Calculated properties

With G₀W₀@r2SCAN, we obtain for Ge3 Zr5 [#193] (start: r²SCAN) a quasiparticle weight Z at the Fermi level by G0W0 from r2SCAN of 0.71, a narrowing of the bands at the Fermi level by G0W0 from r2SCAN of 2 % and an occupied bandwidth by G0W0 from r2SCAN of 4.88 eV.